First-principles data

Compound; Functional; Remark; Result
barium hexafluorosilicate (11-20)/calcium peroxide (001) stack; r2SCAN+rVV10 with HSE06 band edges; -; "valence-band offset (BaSiF6 minus CaO2) -3.87 eV; conduction-band offset (BaSiF6 minus CaO2) 1.33 eV"
Ta3S2 (010) deposited on aluminum nitride (11-20); r2SCAN+rVV10; -; "shortest nearest-neighbour distance across the interface 2.56 angstrom; dipole potential step across the interface -0.19 eV"
In0.25Ga0.75Sb/In0.1875Ga0.8125As0.4375Sb0.5625, pseudomorphic on InAs(001); HSE06 + SOC; -; "conduction-band offset (In0.1875Ga0.8125As0.4375Sb0.5625 minus In0.25Ga0.75Sb) -0.343 eV; valence-band offset (In0.25Ga0.75Sb minus In0.1875Ga0.8125As0.4375Sb0.5625) 0.223 eV; calculated bandgap of In0.25Ga0.75Sb 0.411 eV; calculated bandgap of In0.1875Ga0.8125As0.4375Sb0.5625 0.291 eV"
CdW gate on zirconia; r2SCAN with HSE06 band edges; "a learned potential made the glass; doubtful"; φBp 3.951 eV